Simulation summary

extra Al atom in borophosphosilicate glass at a 3:2:14 ratio of B to P to Si, for q = +2, averaged over cells with only the lowest-energy site of each counted by r2SCAN meta-GGA (remark: this method missed its lab check; the glass is a bond-switching model; an electronic state is unsure; charge or spin leaves the guest in some cells) → d_min(Al–X), X = any neighbouring atom 1.69 Å
an extra Al atom in amorphous SiO2 with one OH group to six Si, charge +1, mean over cells' lowest sites by r2SCAN meta-GGA (remark: this method missed its lab check; the glass is a bond-switching model) → d_min(Al–X), X = any neighbouring atom 1.60 Å